When As4Ni4Zr3 (Pm) is calculated with r²SCAN, the ρλ product along the least favorable axis is 133 ×10⁻¹⁶ Ω m².

When S4SrTaTl (P21/m) is calculated with r²SCAN+rVV10, the bandgap pressure coefficient αP is -59.1 meV/GPa, the computed dE_g/d ln V is 1.43 eV, the computed slope of the minimum direct gap vs. ln(V/V0) is 1.39 eV and the bulk modulus B is 24.2 GPa.

We ran r²SCAN+rVV10 on NaRbTe3V (Cmcm) and found that its magnetization M is 0.00 Bohr magnetons per atom.

We ran r²SCAN+rVV10 on Ca7Sb3N2 (I4/mmm) and found that its reflectance at a wavelength of 450 nm is 29 %, its reflectance at a wavelength of 550 nm is 22 %, its reflectance at a wavelength of 633 nm is 18 % and its reflectance at a wavelength of 650 nm is 17 %.

When Mg2Pd2Zn3 (C2/m) is calculated with r²SCAN, the Im ε_inter at ħω = 3 eV is 6.9 and the Im ε_inter at ħω = 5 eV is 3.8.

We ran r²SCAN on Ba3O9Tc2Y (P63/mmc) and found that its Ba 5d PDOS at EF (states/eV/Ba atom) is 0.058, its Y 4d PDOS at EF (states/eV/Y atom) is 0.025, its Tc 4d PDOS at EF (states/eV/Tc atom) is 1.62 and its O 2p PDOS at EF (states/eV/O atom) is 0.26.

When AuCl6HgTl2 (C2/m) is calculated with r²SCAN+rVV10, the nearest-neighbour bond length d(Hg–Cl) is 2.34 Å, the nearest-neighbour bond length d(Au–Cl) is 2.43 Å and the nearest-neighbour bond length d(Tl–Cl) is 3.18 Å.

When O8SrThV2 (I-4m2) is calculated with HSE, the computed smallest direct band-gap energy Eg,dir is 4.58 eV, the computed band gap with SOC is 4.58 eV and the computed minimum vertical band gap in the presence of SOC is 4.58 eV.

We ran r²SCAN+rVV10 shifted to the HSE06 gap on Cl3H2IK6 (C2/m) and found that its static index of refraction (electronic only) is 1.59, its electronic dielectric constant is 2.54, its optical constant n at 589 nm is 1.62, its optical anisotropy Δn in the long-wavelength limit is 0.006, its birefringence at a wavelength of 589 nm is 0.008 and its Abbe number Vd is 28.

When Ta2PtSe4S2 (C2/m) is calculated with r²SCAN+rVV10, the Im ε_inter at ħω = 3 eV is 8.5 and the Im ε_inter at ħω = 5 eV is 11.

We ran r²SCAN on GdLi8O6 (R-3) and found that its ρλ product along the least favorable axis is 43.0 ×10⁻¹⁶ Ω m² and its current spin polarization is 100 %.

We ran r²SCAN on Al2Au3Zr2 (C2/m) and found that its E_f is -0.58 eV/atom.

When AgSbTe (C2/m) is calculated with r²SCAN+rVV10, the average atomic basin volume of silver from Bader analysis is 20.4 Å³, the average atomic basin volume of antimony from Bader analysis is 31.0 Å³ and the average atomic basin volume of tellurium from Bader analysis is 32.2 Å³.

We ran r²SCAN on CFe2GeY (Cmcm) and found that its d ln μ/d ln V of the magnetic moment μ is 1.24 and its bulk modulus B is 135 GPa.

We ran r²SCAN on CSc5Se4 (I4/m) and found that its ρλ product along the least favorable axis is 28.3 ×10⁻¹⁶ Ω m² and its current spin polarization is -22 %.

When O9PuRb2Si3 (P63/m) is calculated with r²SCAN, the energy above the ground-state hull is 0.0 meV atom⁻¹, the cohesive energy Ec is 5.94 eV/atom, the mass per unit volume is 4.50 g/cm³ and the DFT+SOC formation energy is -3.003 eV/atom.

We ran r²SCAN on Eu2Ga4NiPd (Amm2) and found that its ωp is 3.62 eV, its root mean square (RMS) electron velocity on the Fermi surface is 3.92 ×10⁵ m/s, its λ × ρ0 is 16.3 ×10⁻¹⁶ Ω m², its plasma frequency along the direction where it is lowest is 3.26 eV, its largest intraband plasma frequency is 4.16 eV and its ρ × λ (best axis) is 12.3 ×10⁻¹⁶ Ω m².

We ran r²SCAN on Au2BiGe (R3m) and found that its number of electrons in occupied 6s states per Bi atom is 1.9, its band center ε_6s − EF of occupied Bi states is -11.00 eV, its number of electrons in occupied 6p states per Bi atom is 3.1 and its band center ε_6p − EF of occupied Bi states is -3.26 eV.

We ran r²SCAN on cadmium hexacyanoosmate(II) (P-31m) and found that its me* (DOS) is 0.70 m_e, its effective conduction band density of states (300 K) is 1.5e+19 cm^-3, its energy difference between the first and second conduction bands is 1.65 eV, its hole effective mass mp* is 1.4 m_e, its valence band DOS mass is 2.9 m_e and its effective density of states at the valence band edge at room temperature is 1.3e+20 cm^-3.

We ran r²SCAN+U on Mg3NiO4 (Cmmm) and found that its me* (DOS) is 9.1 m_e, its effective conduction band density of states (300 K) is 6.9e+20 cm^-3, its separation between the lowest conduction band and the next one of the same spin is 0.07 eV, its hole effective mass mp* is 1.9 m_e, its valence band DOS mass is 3.2 m_e and its effective density of states at the valence band edge at room temperature is 1.4e+20 cm^-3.

When H6LiMg2Re (R-3m) is calculated with r²SCAN, the cell volume per atom is 9.7 Å^3/atom.

We ran r²SCAN on AlNi2Sc4 (P63/mmc) and found that its elastic stiffness C11 is 134 GPa, its elastic stiffness C12 is 66.5 GPa, its elastic stiffness C13 is 62.3 GPa, its elastic stiffness C33 is 146 GPa and its elastic stiffness C44 is 36.7 GPa.

When HgS4SiSr (Ama2) is calculated with r²SCAN+rVV10, the valence-band separation Ev1 − Ev2 is 0.07 eV.

When Nb6Si5 (Ibam) is calculated with r²SCAN, the real part of the dielectric constant at a wavelength of 633 nm is 4.6 and the imaginary part of the relative permittivity at 633 nm is 19.

We ran r²SCAN on BaCuIrRh (R3m) and found that its Ba 5d PDOS at EF (states/eV/Ba atom) is 0.13, its Rh 4d PDOS at EF (states/eV/Rh atom) is 0.85, its Ir 5d PDOS at EF (states/eV/Ir atom) is 1.06 and its Cu 3d PDOS at EF (states/eV/Cu atom) is 0.19.

We ran r²SCAN on Al3NbZn3 (R-3m) and found that its number of electrons in occupied 4d states per Nb atom is 5.1, its band center ε_4d − EF of occupied Nb states is -2.32 eV, its number of electrons in occupied 3d states per Zn atom is 10, its band center ε_3d − EF of occupied Zn states is -7.66 eV, its number of electrons in occupied 3p states per Al atom is 2.4 and its band center ε_3p − EF of occupied Al states is -3.89 eV.

When BaPtSn2 (Cmcm) is calculated with r²SCAN, the real part of the dielectric constant at a wavelength of 633 nm is 3.3 and the imaginary part of the relative permittivity at 633 nm is 14.

We ran r²SCAN on Co8Hf3Zn (R3m) and found that its computed band-gap energy is 0.00 eV.

When AlBNb4 (P4/mcc) is calculated with r²SCAN, the ωp is 3.10 eV, the root mean square (RMS) electron velocity on the Fermi surface is 3.24 ×10⁵ m/s, the λ × ρ0 is 17.6 ×10⁻¹⁶ Ω m², the plasma frequency along the direction where it is lowest is 2.81 eV, the largest intraband plasma frequency is 3.61 eV and the ρ × λ (best axis) is 13.8 ×10⁻¹⁶ Ω m².

We ran r²SCAN on copper(II) hexafluorozirconate (C2/m) and found that its nearest-neighbour bond length d(Cu–F) is 1.91 Å and its nearest-neighbour bond length d(Zr–F) is 1.98 Å.

When Au4CaSnZn2 (R-3m) is calculated with r²SCAN, the E_f is -0.35 eV/atom.

When CoCuIrS4 (Imma) is calculated with r²SCAN, the nearest-neighbour bond length d(Cu–S) is 2.26 Å, the nearest-neighbour bond length d(Co–S) is 2.27 Å and the nearest-neighbour bond length d(Ir–S) is 2.35 Å.